Computed values

We ran PBEsol on a neutral nickel-site vacancy in CaNi2SiAs [I4mm] (25-atom cell, from the pure elements) and found that its E_f is 1.20 eV.
We ran SevenNet-l3i5 (machine-learned potential) on neutral antisite ytterbium on the zinc sublattice (site 2 of 3) in YbZn11 [I4_1/amd] (24-atom cell, Yb-rich) and found that its E_f is 0.51 eV.
We ran r²SCAN on a neutral O vacancy (next to 1 Al and 2 V) in AlVO4 [P2/c] (24-atom cell, from the pure elements) and found that its E_f is 3.78 eV.
When a neutral tantalum-site vacancy in HfTaC2 [R-3m] (28-atom cell, from the pure elements) is calculated with PBEsol, the E_f is 6.67 eV.